Calculated properties

Compound; Case; Theory; Remark; Result
amorphous InGaZnO4 of low density (5.53 g/cm³); "Ga atom (bonded to 4 O; 3.84 Å from the defect) at interstitial H (charge -1; as a hydroxyl; nearest metals Ga at 2.4 Å, Zn at 2.5 Å, Zn at 2.5 Å, Zn at 2.9 Å and Ga at 3.1 Å)"; r2SCAN meta-GGA; "not checked against measurements; a learned potential made the glass; it may ionize in a larger cell; metals trap two of the electrons, and in HSE06 such forms are almost never as stable as charge +1; includes a lasting rearrangement of the glass; without the cell's charged background, about 0.2 eV higher per unit of positive charge; with the core hole its sign may differ"; "initial-state Ga 1s core-level binding energy shift relative to the Ga average in the defect-free film -0.05 eV; initial-state contribution to the Ga 1s binding energy shift, referenced to the same atom with no defect present 0.09 eV"
alpha-quartz silicon dioxide; C_O-Ge_Si pair, charge state 0, total spin 1, approximate point group C1; r2SCAN on HSE06 geometries; "such values missed their lab check; not corrected for spin contamination"; "ZFS parameter D (spin-spin only) 25341 MHz; spin-spin ZFS parameter abs(E_SS) 483 MHz"